DFT results

compound	space group	theory	magnetization M [μB per atom]
BiCuNi2O6	P1	r2SCAN+U+rVV10	0.3